Simulation summary

We ran HSE06 ΔSCF on r2SCAN+rVV10 geometries on a surface Si atom (bonded to 3 O, and to C of the adsorbate; 2.3 Å below the adsorbate-free surface's top heavy atom) beside reacted AlMe3 (split into C2H6AlCl (with Cl from the slab, with no bond to the surface) and CH3 (on Si)) on chlorine-terminated (101) surface of α-cristobalite SiO2 with 4.9 Cl atoms/nm² (adsorbed at a surface density of 0.61 × 10¹⁴ per cm²) (remark: its lab check passed, but had no case like this; other products may be lower) and found that its Si 2p3/2 core ionization energy (relative to the vacuum level of the surface with no adsorbate, calibrated using one experimental peak) is 108.20 eV and its Si 2p3/2 BE shift from the substrate signal is -0.87 eV.